First-principles data

At the r2SCAN level, the point defect La_Gd (site 2 of 3) in monoclinic gadolinium(III) oxide [C2/m, monoclinic] (on 1 of 12 sublattice sites) (remark: doubtful: it includes the strain energy of another functional's geometry) shows a ΔE_sub of 0.13 eV.
At the r2SCAN+rVV10 level, the point defect Tl_Cd in Sr2PbO4-type cadmium orthostannate (on 1 of 8 sublattice sites) shows a ΔE_sub of 1.79 eV.